When the reaction Ti(CH3)Cl3* → Ti(CH3)Cl2* + Cl* on Si-terminated C54-TiSi2(111) precovered with 5.9 I per nm² (1.36 nm² cell) is calculated with rev-vdW-DF2 (remark: the layer has a lower arrangement that the search missed), the Ti-Cl distance in the transition state (breaking bond) is 3.20 Å, the magnitude of the transition state's imaginary frequency (rigid slab) is 6 cm-1, the net Bader charge on the adsorbate in the transition state is -0.31 e and the zero-point correction to the forward barrier is 0.00 eV.
When N on O's site next to Ti on Hf's site in HfSiO4 (space group I41/amd) (charge 0, spin 1/2, about Cs symmetry, nucleus: O with 1 Si at 1.63 Å and 2 Hf at 2.11 to 2.28 Å, 2.86 Å from the atom with the most spin, mean of 2 alike) is calculated with PBEsol on HSE06 geometries, the isotropic ¹⁷O hyperfine coupling a is -5.24 MHz, the axial ¹⁷O hyperfine coupling b (A∥ = a + 2b) is -3.98 MHz and the net spin on the atom (in its Voronoi cell) is 0.024 electrons.
When a nearest-neighbor Sn(In)–V(In) pair in cubic In2O3 (6-fold O-coordinated In site (mean distance 2.18 Å) and 6-fold O-coordinated In site (mean distance 2.19 Å), total magnetic moment 1 μB for q = +1 and 0 μB for q = 0) is calculated with HISS (remark: one charge is never the lowest (negative U); such values missed their lab check), the vertical photoionization energy (electron release from charge 0) is 2.76 eV.
We ran HSE06 on r²SCAN geometries on an excess Ir atom in non-crystalline MgAl2O4 (q = +1, cell-to-cell mean) (remark: not checked against measurements; a learned potential made the glass; a lower path may be missing) and found that its barrier to migrate 10 Å from its lowest site is 2.85 eV.